First-principles data

[optB88-vdW] Ni2TiZn (#47): formation energy per atom = -0.42 eV/atom